## the gas-phase ligand exchange Ir(acac)(CO)2 + Si2H6 → IrH(CO)2 + CH3C(O)CHC(CH3)OSiH2SiH3, acac: acetylacetonate
transition-state theory with Eckart tunneling on PW6B95-D3(BJ)//ωB97X-D3(BJ) results
remark: not checked against measurements
base-10 logarithm of the limiting high-pressure rate constant k∞ in cm³ molecule⁻¹ s⁻¹ at 100 °C: -28.4
base-10 logarithm of the limiting high-pressure rate constant k∞ in cm³ molecule⁻¹ s⁻¹ at 200 °C: -25.4
base-10 logarithm of the limiting high-pressure rate constant k∞ in cm³ molecule⁻¹ s⁻¹ at 300 °C: -23.5
base-10 logarithm of the limiting high-pressure rate constant k∞ in cm³ molecule⁻¹ s⁻¹ at 400 °C: -22.1

## gas-phase reaction Si(CH3)2(N(CH3)2)2 + cyclo[CH2SiH2CH2SiH2] → Si(CH3)2(N(CH3)2)(CH2SiH2CH2SiH2N(CH3)2), second reactant: a molecular model of a carbosilane ring of two Si; surface modeled: a low-k organosilicate
transition-state theory with Eckart tunneling on PW6B95-D3(BJ)//ωB97X-D3(BJ) results
remark: not checked against measurements
base-10 logarithm of the limiting high-pressure rate constant k∞ in cm³ molecule⁻¹ s⁻¹ at 100 °C: -38.0
base-10 logarithm of the limiting high-pressure rate constant k∞ in cm³ molecule⁻¹ s⁻¹ at 200 °C: -33.6
base-10 logarithm of the limiting high-pressure rate constant k∞ in cm³ molecule⁻¹ s⁻¹ at 300 °C: -30.7
base-10 logarithm of the limiting high-pressure rate constant k∞ in cm³ molecule⁻¹ s⁻¹ at 400 °C: -28.6

## gas-phase protolysis IrCp(CO)2 + CH3OH → Ir(CH3O)(CO)2 + CpH
transition-state theory with Eckart tunneling on PW6B95-D3(BJ)//ωB97X-D3(BJ) results
remark: the same calculation in ωB97M-V missed its lab check on rates
base-10 logarithm of the limiting high-pressure rate constant k∞ in cm³ molecule⁻¹ s⁻¹ at 100 °C: -30.8
base-10 logarithm of the limiting high-pressure rate constant k∞ in cm³ molecule⁻¹ s⁻¹ at 200 °C: -26.4
base-10 logarithm of the limiting high-pressure rate constant k∞ in cm³ molecule⁻¹ s⁻¹ at 300 °C: -24.2
base-10 logarithm of the limiting high-pressure rate constant k∞ in cm³ molecule⁻¹ s⁻¹ at 400 °C: -22.7

## gas-phase oxidative addition of SiH₂Cl₂ to [Rh(acac)(cod)] to give [RhH(SiHCl₂)(acac)(cod)], acac: acetylacetonate, cod: 1,5-cyclooctadiene
transition-state theory with Eckart tunneling on PW6B95-D3(BJ)//ωB97X-D3(BJ) results
remark: the same calculation in ωB97M-V missed its lab check on rates; may be far slower at low pressure
base-10 logarithm of the limiting high-pressure rate constant k∞ in cm³ molecule⁻¹ s⁻¹ at 100 °C: -16.7
base-10 logarithm of the limiting high-pressure rate constant k∞ in cm³ molecule⁻¹ s⁻¹ at 200 °C: -16.5
base-10 logarithm of the limiting high-pressure rate constant k∞ in cm³ molecule⁻¹ s⁻¹ at 300 °C: -16.4
base-10 logarithm of the limiting high-pressure rate constant k∞ in cm³ molecule⁻¹ s⁻¹ at 400 °C: -16.3

## the gas-phase reaction WCl5 + cyclo[CH2SiH2CH2SiH2] → W(CH2SiH2CH2SiH2Cl)Cl4, second reactant: a molecular model of a carbosilane ring of two Si; surface modeled: a low-k organosilicate
transition-state theory with Eckart tunneling on r²SCAN-D4//ωB97X-D3(BJ) (ωB97X-V for some structures) results
remark: not checked against measurements; strong spin-orbit coupling is left out
base-10 logarithm of the limiting high-pressure rate constant k∞ in cm³ molecule⁻¹ s⁻¹ at 100 °C: -26.1
base-10 logarithm of the limiting high-pressure rate constant k∞ in cm³ molecule⁻¹ s⁻¹ at 200 °C: -23.8
base-10 logarithm of the limiting high-pressure rate constant k∞ in cm³ molecule⁻¹ s⁻¹ at 300 °C: -22.2
base-10 logarithm of the limiting high-pressure rate constant k∞ in cm³ molecule⁻¹ s⁻¹ at 400 °C: -21.0

## gas-phase reaction C6H5NH2 + Si(OH)(OSiH3)3 → H2O + Si(OSiH3)3(NHC6H5), second reactant: a molecular model of a lone silanol; surface modeled: silica
transition-state theory with Eckart tunneling on ωB97M-V//ωB97X-D3(BJ) results
remark: not checked against measurements
base-10 logarithm of the limiting high-pressure rate constant k∞ in cm³ molecule⁻¹ s⁻¹ at 100 °C: -33.3
base-10 logarithm of the limiting high-pressure rate constant k∞ in cm³ molecule⁻¹ s⁻¹ at 200 °C: -30.1
base-10 logarithm of the limiting high-pressure rate constant k∞ in cm³ molecule⁻¹ s⁻¹ at 300 °C: -28.0
base-10 logarithm of the limiting high-pressure rate constant k∞ in cm³ molecule⁻¹ s⁻¹ at 400 °C: -26.4

## addition reaction MoO₂F₂ + Si₂H₆ → MoO(SiH₃O)(SiH₃)F₂ in the gas phase
transition-state theory with Eckart tunneling on PW6B95-D3(BJ)//ωB97X-D3(BJ) results
remark: not checked against measurements; may be far slower at low pressure
base-10 logarithm of the limiting high-pressure rate constant k∞ in cm³ molecule⁻¹ s⁻¹ at 100 °C: -29.3
base-10 logarithm of the limiting high-pressure rate constant k∞ in cm³ molecule⁻¹ s⁻¹ at 200 °C: -26.2
base-10 logarithm of the limiting high-pressure rate constant k∞ in cm³ molecule⁻¹ s⁻¹ at 300 °C: -24.2
base-10 logarithm of the limiting high-pressure rate constant k∞ in cm³ molecule⁻¹ s⁻¹ at 400 °C: -22.7

## gas-phase abstraction from SnCl₄ by SiH₃ to form SnCl₃ and SiH₃Cl
transition-state theory with Eckart tunneling on r²SCAN-D4//ωB97X-D3(BJ) results
remark: overstated, as the saddle lies below the reactants
base-10 logarithm of the limiting high-pressure rate constant k∞ in cm³ molecule⁻¹ s⁻¹ at 100 °C: -12.9
base-10 logarithm of the limiting high-pressure rate constant k∞ in cm³ molecule⁻¹ s⁻¹ at 200 °C: -12.9
base-10 logarithm of the limiting high-pressure rate constant k∞ in cm³ molecule⁻¹ s⁻¹ at 300 °C: -12.9
base-10 logarithm of the limiting high-pressure rate constant k∞ in cm³ molecule⁻¹ s⁻¹ at 400 °C: -12.8

## gas-phase reaction SiCl3(CH2CH2CH3) + Si(O)(OSiH3)3 → SiCl3(CH2CHCH3) + Si(OH)(OSiH3)3, second reactant: a molecular model of a non-bridging oxygen, which is an Si-O radical; surface modeled: silica
transition-state theory with Eckart tunneling on ωB97M-V//ωB97X-D3(BJ) results
remark: not checked against measurements; a lower saddle may exist; overstated, as the saddle lies below the reactants
base-10 logarithm of the limiting high-pressure rate constant k∞ in cm³ molecule⁻¹ s⁻¹ at 100 °C: -14.9
base-10 logarithm of the limiting high-pressure rate constant k∞ in cm³ molecule⁻¹ s⁻¹ at 200 °C: -15.5
base-10 logarithm of the limiting high-pressure rate constant k∞ in cm³ molecule⁻¹ s⁻¹ at 300 °C: -15.8
base-10 logarithm of the limiting high-pressure rate constant k∞ in cm³ molecule⁻¹ s⁻¹ at 400 °C: -16.0

## ligand-exchange channel of the gas-phase ZrCl₄ + SiH₃N(CH₃)₂ reaction leading to Zr(N(CH₃)₂)Cl₃ + SiH₃Cl
transition-state theory with Eckart tunneling on PBE0-D3(BJ)//ωB97X-D3(BJ) results
remark: not checked against measurements
base-10 logarithm of the limiting high-pressure rate constant k∞ in cm³ molecule⁻¹ s⁻¹ at 100 °C: -18.7
base-10 logarithm of the limiting high-pressure rate constant k∞ in cm³ molecule⁻¹ s⁻¹ at 200 °C: -18.0
base-10 logarithm of the limiting high-pressure rate constant k∞ in cm³ molecule⁻¹ s⁻¹ at 300 °C: -17.5
base-10 logarithm of the limiting high-pressure rate constant k∞ in cm³ molecule⁻¹ s⁻¹ at 400 °C: -17.1

## gas-phase reaction AlH(CH₃)₂ + SiH₃N(CH₃)₂ → AlH(N(CH₃)₂)(CH₃) + SiH₃CH₃
transition-state theory with Eckart tunneling on CCSD(T)//ωB97X-D3(BJ) results
remark: not checked against measurements; overstated, as the saddle lies below the reactants
base-10 logarithm of the limiting high-pressure rate constant k∞ in cm³ molecule⁻¹ s⁻¹ at 100 °C: -18.6
base-10 logarithm of the limiting high-pressure rate constant k∞ in cm³ molecule⁻¹ s⁻¹ at 200 °C: -18.2
base-10 logarithm of the limiting high-pressure rate constant k∞ in cm³ molecule⁻¹ s⁻¹ at 300 °C: -17.8
base-10 logarithm of the limiting high-pressure rate constant k∞ in cm³ molecule⁻¹ s⁻¹ at 400 °C: -17.5

## reaction of SiHCl₃ with SiH₄ to form SiH₃SiCl₃ and H₂ in the gas phase
transition-state theory with Eckart tunneling on PW6B95-D3(BJ)//ωB97X-D3(BJ) results
remark: not checked against measurements
base-10 logarithm of the limiting high-pressure rate constant k∞ in cm³ molecule⁻¹ s⁻¹ at 100 °C: -51.7
base-10 logarithm of the limiting high-pressure rate constant k∞ in cm³ molecule⁻¹ s⁻¹ at 200 °C: -43.7
base-10 logarithm of the limiting high-pressure rate constant k∞ in cm³ molecule⁻¹ s⁻¹ at 300 °C: -38.4
base-10 logarithm of the limiting high-pressure rate constant k∞ in cm³ molecule⁻¹ s⁻¹ at 400 °C: -34.6

## addition reaction WOF₄ + NH₃ → W(NH₂)(OH)F₄ in the gas phase
transition-state theory with Eckart tunneling on PBE0-D3(BJ)//ωB97X-D3(BJ) (ωB97X-V for some structures) results
remark: not checked against measurements; may be far slower at low pressure
base-10 logarithm of the limiting high-pressure rate constant k∞ in cm³ molecule⁻¹ s⁻¹ at 100 °C: -27.2
base-10 logarithm of the limiting high-pressure rate constant k∞ in cm³ molecule⁻¹ s⁻¹ at 200 °C: -24.2
base-10 logarithm of the limiting high-pressure rate constant k∞ in cm³ molecule⁻¹ s⁻¹ at 300 °C: -22.3
base-10 logarithm of the limiting high-pressure rate constant k∞ in cm³ molecule⁻¹ s⁻¹ at 400 °C: -20.9

## gas-phase oxidative addition of NH₃ to Rh(Me-amd)(CO)₂ to give RhH(Me-amd)(NH₂)(CO)₂, Me-amd: N,N'-dimethylacetamidinate
transition-state theory with Eckart tunneling on PBE0-D3(BJ)//ωB97X-D3(BJ) results
remark: the same calculation in ωB97M-V missed its lab check on rates; may be far slower at low pressure
base-10 logarithm of the limiting high-pressure rate constant k∞ in cm³ molecule⁻¹ s⁻¹ at 100 °C: -37.7
base-10 logarithm of the limiting high-pressure rate constant k∞ in cm³ molecule⁻¹ s⁻¹ at 200 °C: -32.7
base-10 logarithm of the limiting high-pressure rate constant k∞ in cm³ molecule⁻¹ s⁻¹ at 300 °C: -29.3
base-10 logarithm of the limiting high-pressure rate constant k∞ in cm³ molecule⁻¹ s⁻¹ at 400 °C: -26.9

## gas-phase reaction Hf(CH3)2Cp2 + SiH(OSiH3)3 → Hf(Si(OSiH3)3)(CH3)Cp2 + CH4, second reactant: a molecular model of a hydride; surface modeled: silica
transition-state theory with Eckart tunneling on r²SCAN-D4//ωB97X-D3(BJ) results
remark: not checked against measurements
base-10 logarithm of the limiting high-pressure rate constant k∞ in cm³ molecule⁻¹ s⁻¹ at 100 °C: -31.6
base-10 logarithm of the limiting high-pressure rate constant k∞ in cm³ molecule⁻¹ s⁻¹ at 200 °C: -28.6
base-10 logarithm of the limiting high-pressure rate constant k∞ in cm³ molecule⁻¹ s⁻¹ at 300 °C: -26.6
base-10 logarithm of the limiting high-pressure rate constant k∞ in cm³ molecule⁻¹ s⁻¹ at 400 °C: -25.2

## gas-phase reaction HfCpCl3 + HOSiH2OSiH2OH → Hf(OSiH2OSiH2OH)CpCl2 + HCl, second reactant: a molecular model of a pair of neighbouring silanols; surface modeled: silica
transition-state theory with Eckart tunneling on PW6B95-D3(BJ)//ωB97X-D3(BJ) results
remark: not checked against measurements; a proton relay through the neighboring OH wasn't searched, and can be far lower; another of the model's groups binds in the highest saddle, which may lie too low; overstated, as the saddle lies below the reactants
base-10 logarithm of the limiting high-pressure rate constant k∞ in cm³ molecule⁻¹ s⁻¹ at 100 °C: -12.8
base-10 logarithm of the limiting high-pressure rate constant k∞ in cm³ molecule⁻¹ s⁻¹ at 200 °C: -13.9
base-10 logarithm of the limiting high-pressure rate constant k∞ in cm³ molecule⁻¹ s⁻¹ at 300 °C: -14.5
base-10 logarithm of the limiting high-pressure rate constant k∞ in cm³ molecule⁻¹ s⁻¹ at 400 °C: -15.0

## the gas-phase reaction HN(CH3)2 + Si(NH2)4 → NH3 + Si(NH2)3(N(CH3)2), second reactant: a molecular model of an amino group; surface modeled: silicon nitride
transition-state theory with Eckart tunneling on PBE0-D3(BJ)//ωB97X-D3(BJ) results
remark: not checked against measurements; part of the path wasn't followed, so the barrier may be higher
base-10 logarithm of the limiting high-pressure rate constant k∞ in cm³ molecule⁻¹ s⁻¹ at 100 °C: -27.9
base-10 logarithm of the limiting high-pressure rate constant k∞ in cm³ molecule⁻¹ s⁻¹ at 200 °C: -25.3
base-10 logarithm of the limiting high-pressure rate constant k∞ in cm³ molecule⁻¹ s⁻¹ at 300 °C: -23.5
base-10 logarithm of the limiting high-pressure rate constant k∞ in cm³ molecule⁻¹ s⁻¹ at 400 °C: -22.2

## vapor-phase abstraction reaction of Ga(CH₃)₃ with chlorine atoms producing Ga(CH₂)(CH₃)₂ and HCl
transition-state theory with Eckart tunneling on ωB97M-V//ωB97X-D3(BJ) results
remark: overstated, as the saddle lies below the reactants; the pair may be trapped as a complex
base-10 logarithm of the limiting high-pressure rate constant k∞ in cm³ molecule⁻¹ s⁻¹ at 100 °C: -9.5
base-10 logarithm of the limiting high-pressure rate constant k∞ in cm³ molecule⁻¹ s⁻¹ at 200 °C: -9.8
base-10 logarithm of the limiting high-pressure rate constant k∞ in cm³ molecule⁻¹ s⁻¹ at 300 °C: -10.0
base-10 logarithm of the limiting high-pressure rate constant k∞ in cm³ molecule⁻¹ s⁻¹ at 400 °C: -10.2

## gas-phase oxidative addition Rh(C2H4)Cp + NH3 → RhH(C2H4)(NH2)Cp
transition-state theory with Eckart tunneling on ωB97M-V//ωB97X-D3(BJ) results
remark: this method missed its lab check on rates; may be far slower at low pressure
base-10 logarithm of the limiting high-pressure rate constant k∞ in cm³ molecule⁻¹ s⁻¹ at 100 °C: -18.6
base-10 logarithm of the limiting high-pressure rate constant k∞ in cm³ molecule⁻¹ s⁻¹ at 200 °C: -17.6
base-10 logarithm of the limiting high-pressure rate constant k∞ in cm³ molecule⁻¹ s⁻¹ at 300 °C: -16.8
base-10 logarithm of the limiting high-pressure rate constant k∞ in cm³ molecule⁻¹ s⁻¹ at 400 °C: -16.3

## gas-phase reaction MoH2Cp2 + SiF(OSiH3)3 → MoHCp2F + SiH(OSiH3)3, second reactant: a molecular model of a fluoride; surface modeled: silica
transition-state theory with Eckart tunneling on ωB97M-V//ωB97X-D3(BJ) results
remark: not checked against measurements
base-10 logarithm of the limiting high-pressure rate constant k∞ in cm³ molecule⁻¹ s⁻¹ at 100 °C: -41.7
base-10 logarithm of the limiting high-pressure rate constant k∞ in cm³ molecule⁻¹ s⁻¹ at 200 °C: -36.4
base-10 logarithm of the limiting high-pressure rate constant k∞ in cm³ molecule⁻¹ s⁻¹ at 300 °C: -32.9
base-10 logarithm of the limiting high-pressure rate constant k∞ in cm³ molecule⁻¹ s⁻¹ at 400 °C: -30.4

## reaction of WOCl₄ with HCOOH to form WO(HCOO)Cl₃ and HCl in the gas phase
transition-state theory with Eckart tunneling on r²SCAN-D4//ωB97X-D3(BJ) results
remark: the same calculation in ωB97M-V missed its lab check on rates; overstated, as the saddle lies below the reactants
base-10 logarithm of the limiting high-pressure rate constant k∞ in cm³ molecule⁻¹ s⁻¹ at 100 °C: -13.1
base-10 logarithm of the limiting high-pressure rate constant k∞ in cm³ molecule⁻¹ s⁻¹ at 200 °C: -13.3
base-10 logarithm of the limiting high-pressure rate constant k∞ in cm³ molecule⁻¹ s⁻¹ at 300 °C: -13.3
base-10 logarithm of the limiting high-pressure rate constant k∞ in cm³ molecule⁻¹ s⁻¹ at 400 °C: -13.3

## gas-phase reaction Si(CH3)3(NHSi(CH3)3) + SiH(OSiH3)3 → SiH(CH3)3 + Si(CH3)3(NHSi(OSiH3)3), second reactant: a molecular model of a hydride; surface modeled: silica
transition-state theory with Eckart tunneling on r²SCAN-D4//ωB97X-D3(BJ) results
remark: not checked against measurements
base-10 logarithm of the limiting high-pressure rate constant k∞ in cm³ molecule⁻¹ s⁻¹ at 100 °C: -35.9
base-10 logarithm of the limiting high-pressure rate constant k∞ in cm³ molecule⁻¹ s⁻¹ at 200 °C: -32.1
base-10 logarithm of the limiting high-pressure rate constant k∞ in cm³ molecule⁻¹ s⁻¹ at 300 °C: -29.6
base-10 logarithm of the limiting high-pressure rate constant k∞ in cm³ molecule⁻¹ s⁻¹ at 400 °C: -27.8

## reaction of InF₃ with SiH₄ to form In(SiH₃)F₂ and HF in the gas phase
transition-state theory with Eckart tunneling on CCSD(T)//ωB97X-D3(BJ) results
remark: not checked against measurements; its basis overbinds saddles with such heavy atoms, so the barrier is probably too low
base-10 logarithm of the limiting high-pressure rate constant k∞ in cm³ molecule⁻¹ s⁻¹ at 100 °C: -24.6
base-10 logarithm of the limiting high-pressure rate constant k∞ in cm³ molecule⁻¹ s⁻¹ at 200 °C: -22.1
base-10 logarithm of the limiting high-pressure rate constant k∞ in cm³ molecule⁻¹ s⁻¹ at 300 °C: -20.3
base-10 logarithm of the limiting high-pressure rate constant k∞ in cm³ molecule⁻¹ s⁻¹ at 400 °C: -19.1

## gas-phase reaction Ti(N(CH3)2)4 + Si(NH2)4 → Ti(NHSi(NH2)3)(N(CH3)2)3 + HN(CH3)2, second reactant: a molecular model of an amino group; surface modeled: silicon nitride
transition-state theory with Eckart tunneling on PW6B95-D3(BJ)//ωB97X-D3(BJ) results
remark: not checked against measurements; another of the model's groups binds in the highest saddle, which may lie too low
base-10 logarithm of the limiting high-pressure rate constant k∞ in cm³ molecule⁻¹ s⁻¹ at 100 °C: -20.9
base-10 logarithm of the limiting high-pressure rate constant k∞ in cm³ molecule⁻¹ s⁻¹ at 200 °C: -20.1
base-10 logarithm of the limiting high-pressure rate constant k∞ in cm³ molecule⁻¹ s⁻¹ at 300 °C: -19.5
base-10 logarithm of the limiting high-pressure rate constant k∞ in cm³ molecule⁻¹ s⁻¹ at 400 °C: -19.0